Simulation summary

crystal	space group	method	remark	result
Ag3SnF7	Cm	r2SCAN	signs depend on the cell's orientation	Pockels coefficient (r11) 2.72 pm/V; Pockels coefficient (r51) -1.92 pm/V; Pockels coefficient (r23) 1.46 pm/V; Pockels coefficient (r42) -1.34 pm/V; Pockels coefficient (r21) 0.97 pm/V; Pockels coefficient (r62) -0.91 pm/V
Ga2TeSe2	Cc	r2SCAN and r2SCAN+rVV10	signs depend on the cell's orientation	Pockels coefficient (r53) 0.93 pm/V; Pockels coefficient (r62) 0.50 pm/V; Pockels coefficient (r21) 0.45 pm/V; Pockels coefficient (r31) -0.11 pm/V
TaTiLaO6	C2	r2SCAN	signs depend on the cell's orientation	Pockels coefficient (r43) -1.56 pm/V; Pockels coefficient (r12) -1.00 pm/V; Pockels coefficient (r32) -0.91 pm/V; Pockels coefficient (r52) 0.72 pm/V; Pockels coefficient (r41) 0.68 pm/V; Pockels coefficient (r22) 0.60 pm/V
AlZn2AgSe4	I-42m	r2SCAN	signs depend on the cell's orientation	Pockels coefficient (r41) 2.52 pm/V; Pockels coefficient (r63) 2.30 pm/V